Calculated properties

uncovered (110) surface of SnO2 with the rutile structure, ordered monolayer of the alcohol C8H18O (R-OH → RO* + H*, R = octyl, H* on a surface anion), 2.33 molecules/nm², 1 per cell by BEEF-vdW on rev-vdW-DF2 geometries (remark: not checked against measurements; sensitive to the slab's thickness) → reaction energy per molecule relative to the uncoated surface and gas-phase molecules (negative = favorable) -1.94 eV